With ωB97M-V/C-PCM//B3LYP-D4 with no outer waters, we obtain for the aqueous equilibrium [CrF5(H2O)]²⁻ + F⁻ ⇌ [CrF6]³⁻ + H2O (remark: the same calculation in ωB97M-V/SMD missed its lab check) a base-10 logarithm of the binding constant K at 25 °C of 5.8.
Calculations on an N atom (in C4H14N3Sn; bonded to 2 H and Sn; accepting an H bond from O) of the adsorbed product of the step O-Sn(NMe2)3* + NH3 → O-Sn(NH2)(NMe2)2* + HNMe2 (earlier: Sn(NMe2)4 binds at O-H and loses NMe2 as HNMe2) on (101) surface of α-cristobalite SiO₂ with a single-silanol density of 4.9 nm⁻² (adsorbate coverage of 0.61 per nm²) with r²SCAN ΔSCF on r²SCAN+rVV10 geometries (remark: its lab check passed, but had no case like this; the product may have lower forms) yield a N 1s core-level binding energy (CLBE, from the surface's pre-adsorption vacuum level, aligned to one measured peak) of 404.71 eV.